| formula | symmetry | case | method | avg. NN distance rNN [Å] | distance between the top and bottom atomic planes of the slab [Å] | minimum interatomic distance [Å] |
|---|---|---|---|---|---|---|
| Y2ScInN4 (100) surface | Pmm2, #25 | t_film = 11.9 Å | hybrid DFT (HSE06) | 2.274 | 9.609 | 2.155 |